Mg6ZnMnO8 [P4/mmm] was studied in r²SCAN+U, where its cell volume per atom equals 10 Å^3/atom.
MoFe₂Sr₃O₉ [No. 164] was studied in r²SCAN+U, where its cell volume per atom equals 12 Å^3/atom.